Calculated properties

1. HfIrAg in Cmcm: SevenNet-0 (machine-learned potential) (remark: doubtful: it relaxed to a cell whose proportions differ from the given one's by over 8%; without LO-TO splitting) highest-frequency Γ mode without LO–TO splitting 159 cm-1